[DD-RSH-CAM] Al1 Sb1 (F-43m), Pt incorporated on the Al sublattice: distance from the Pt atom to its nearest neighbour, Sb (charge +1) = 2.58 Å, displacement of the Pt atom from the lattice site (charge +1) = 0.20 Å, distance from the Pt atom to its nearest neighbour, Sb (charge 0) = 2.59 Å, displacement of the Pt atom from the lattice site (charge 0) = 0.16 Å, distance from the Pt atom to its nearest neighbour, Sb (charge -1) = 2.58 Å, displacement of the Pt atom from the lattice site (charge -1) = 0.06 Å